The point defect Sr_{K} (site 1 of 2) in AsCl₆K₂Tl (space group R3) (1 in 6) was studied in DD-RSH-CAM, where its cell spin magnetic moment equals 1 Bohr magnetons and its maximum local spin moment equals 0.454 Bohr magnetons. Within PBEsol, the point defect Sn_{Sb} in Cu₃Gd₃Sb₄ (space group I-43d) (1 in 16) (remark: doubtful) is found to have a cell spin magnetic moment of 83.25 Bohr magnetons and a maximum local spin moment of 6.943 Bohr magnetons. Within r²SCAN+rVV10, the point defect V_{Zr}⁰ (6-fold site) in N₄Zr₃ (space group R-3m) (28-atom cell) (remark: doubtful: the moment doesn't fit the electron count, so bands are partly filled on this k-mesh) is found to have a cell spin magnetic moment of 3.143 Bohr magnetons and a maximum local spin moment of 0.310 Bohr magnetons. Within PBEsol+SOC, the point defect Mg_{Hf} in ferroelectric orthorhombic HfO₂ (1 in 8) is found to have a cell spin magnetic moment of 1.998 Bohr magnetons, a maximum local spin moment of 0.471 Bohr magnetons and a largest magnitude of the atomic orbital moment μL of 0.007 Bohr magnetons.